First-principles data

[r2SCAN molecular dynamics] β-Si3N4(0001) with 6.0 NH2 and 6.0 NH per nm², then modified (added HCl: 2.7 per nm²), recoil ejection of NH4 from the surface, kick along the outward normal to the group NH4 as a whole, which has no covalent bonds to the surface and whose N lies 1.01 Å below the highest atom, 1.50 nm² cell at 0 K (remark: not checked against measurements): outward kinetic energy left to the NH4 once it has escaped (estimated after a recoil of 5.961 eV) = 0.15 eV, outward kinetic energy left to the NH4 once it has escaped (estimated after a recoil of 8.298 eV) = 2.53 eV